According to r2SCAN+rVV10//rev-vdW-DF2, MoCp(CO)2(NO) adsorbed on Mo(321) precovered with 1.8 (Cp) per nm² (1.67 nm² cell) (remark: the same calculation in rev-vdW-DF2 missed its lab check on clean surfaces; an adsorbed state may be short-lived; it may split as it lands) has a change in adsorption energy from the clean surface (positive if weaker) of 0.71 eV.

According to r2SCAN+rVV10//rev-vdW-DF2, H2 on EtCp-precovered Ru(0001) (1.3 EtCp/nm²) (simulation cell of 1.59 nm² in the surface plane) (remark: the same calculation in rev-vdW-DF2 missed its lab check on clean surfaces; an adsorbed state may be short-lived; it may split as it lands; the clean surface's cell may differ in width) has a change in adsorption energy from the clean surface (positive if weaker) of 0.03 eV.